Gd-doped layered hexagonal GaN (33.3% of cation sites, layers held flat), clamped to the wurtzite phase's (0001) plane at 0% biaxial strain, one quasi-random Ga32Gd16N48 cell | PBEsol (remark: not checked against measurements) | lattice constant a 3.405 Å | lattice constant c 5.296 Å
rock-salt Al0.75Sc0.25N co-doped with 8.33 at.% Ca and 8.33 at.% Hf (cation basis), stress-free, one quasi-random Al28Sc12Hf4Ca4N48 cell | PBEsol (remark: not checked against measurements) | lattice constant a 4.293 Å
perovskite LaLuO3, (111) film at 0% biaxial strain, space group Pnma, pseudocubic axes a ≤ b ≤ c | PBEsol (remark: not checked against measurements) | lattice constant a 4.116 Å | lattice constant b 4.116 Å | lattice constant c 4.159 Å | volume per formula unit 70.47 Å³ | mean bond angle at the anions that join octahedra 142.5 degrees | largest deviation of a cell angle from 90° 0.6 degrees
arsenic-substituted Al0.75Sc0.25N in the layered hexagonal structure held planar, with 2.08% of anion sites occupied by As, stress-free, one quasi-random Al36Sc12N47As cell | r²SCAN (remark: not checked against measurements) | lattice constant a 3.408 Å | lattice constant c 4.323 Å
zinc blende AlN co-doped with 8.33% In and 8.33% Gd on the cation sites, stress-free, one quasi-random Al40In4Gd4N48 cell | LDA (remark: not checked against measurements) | lattice constant a 4.463 Å
perovskite CaTiO3 with 1 Sr for Ca and 1 Zr for Ti in 8 formula units, one quasi-random cell, stress-free, space group P1, pseudocubic axes a ≤ b ≤ c | PBEsol (remark: not checked against measurements) | lattice constant a 3.834 Å | lattice constant b 3.846 Å | lattice constant c 3.853 Å | volume per formula unit 56.80 Å³
(B, F) co-doped anatase TiO2 (1 B_Ti + 1 F_O in 16 f.u.), lowest arrangement found, stress-free, space group P1, the ideal anatase cell's axes a ≤ b | LDA (remark: not checked against measurements) | lattice constant a 3.747 Å | lattice constant b 3.754 Å | lattice constant c 9.383 Å | volume per formula unit 32.99 Å³ | largest deviation of a cell angle from 90° 0.9 degrees
Ba- and Ta-codoped o-Hf0.5Zr0.5O2 (Pca2₁), Ba at 3.12% and Ta at 6.25% of the cation sublattice, stress-free, one quasi-random Zr15Hf14Ta2BaO64 cell | r²SCAN (remark: not checked against measurements) | lattice constant a 5.287 Å | lattice constant b 5.069 Å | lattice constant c 5.099 Å
zinc blende ZnO co-doped with 16.7% Na and 16.7% Y on the cation sites, stress-free, one quasi-random Zn32Na8Y8O48 cell | r2SCAN+rVV10 (remark: not checked against measurements) | lattice constant a 4.700 Å
AlN constrained to the flat-layered hexagonal structure with Y (25% of total cations) segregated to every second cation layer along [0001], stress-free, Al36Y12N48 cell | r2SCAN+rVV10 (remark: not checked against measurements) | lattice constant a 3.566 Å | lattice constant c 4.275 Å
Fe-doped layered hexagonal AlN (16.7% of cation sites, layers held flat), stress-free, one quasi-random Al40Fe8N48 cell | PBEsol (remark: not checked against measurements; an electronic state is unsure) | lattice constant a 3.328 Å | lattice constant c 4.109 Å
polar orthorhombic (Pca21) Hf0.5Zr0.5O2 with Gd on 12.5% of the cation sites and F on 6.25% of the anion sites, stress-free, one quasi-random Hf14Zr14Gd4O60F4 cell | r2SCAN+rVV10 (remark: not checked against measurements) | lattice constant a 5.291 Å | lattice constant b 5.091 Å | lattice constant c 5.129 Å